CuSbS3 (R-3), Cu on Sb's site
functional: DD-RSH-CAM
remark: further charges may be stable
charge-state transition level (0/−) referenced to the VBM: 0.17 eV
charge-state transition level (0/−) under the CBM: 0.94 eV

Cd2GeSiAs4 (I-4), Ge on Cd's site, site 2a at 0 0 0
functional: HSE
charge-state transition level (2+/+) referenced to the VBM: 0.58 eV
charge-state transition level (2+/+) under the CBM: 0.43 eV
charge-state transition level (+/0) referenced to the VBM: 0.77 eV
charge-state transition level (+/0) under the CBM: 0.23 eV

MgZnSe2 (I-42d), interstitial Se
functional: r2SCAN+rVV10 with HSE06 band edges
remark: further charges may be stable
charge-state transition level (0/2−) referenced to the VBM: 2.77 eV
charge-state transition level (0/2−) under the CBM: 0.29 eV

CuInZrSe$_3$ (Cmcm, no. 63), substitutional niobium impurity at the zirconium site (Nb$_\text{Zr}$)
functional: r2SCAN with HSE06 band edges
charge-state transition level (0/−) referenced to the VBM: 0.57 eV
charge-state transition level (0/−) under the CBM: 0.22 eV

yttrium vanadate (Cmcm, no. 63), vanadium-on-yttrium antisite defect
functional: r2SCAN with HSE06 band edges
charge-state transition level (2+/+) referenced to the VBM: 1.74 eV
charge-state transition level (2+/+) under the CBM: 3.13 eV
charge-state transition level (+/0) referenced to the VBM: 2.75 eV
charge-state transition level (+/0) under the CBM: 2.13 eV
charge-state transition level (0/−) referenced to the VBM: 3.83 eV
charge-state transition level (0/−) under the CBM: 1.05 eV

Ca$_4$GeP$_4$ (P4$_2$/nmc, no. 137), substitutional carbon impurity at the phosphorus site (C$_\text{P}$)
functional: HSE
charge-state transition level (0/−) referenced to the VBM: 0.62 eV
charge-state transition level (0/−) under the CBM: 0.19 eV

Al4SnO7 (Pmn21), interstitial Sn
functional: HSE
remark: further charges may be stable
charge-state transition level (2+/+) referenced to the VBM: 1.95 eV
charge-state transition level (2+/+) under the CBM: 2.72 eV
charge-state transition level (+/0) referenced to the VBM: 2.92 eV
charge-state transition level (+/0) under the CBM: 1.75 eV

amorphous HfSiO4, Ni on Hf's site, mean over sites
functional: HSE
remark: this method failed its lab check; a learned potential made the glass
charge-state transition level (−/2−) referenced to the VBM: 2.01 eV
charge-state transition level (−/2−) under the CBM: 3.93 eV
charge-state transition level (2−/3−) referenced to the VBM: 5.23 eV
charge-state transition level (2−/3−) under the CBM: 0.71 eV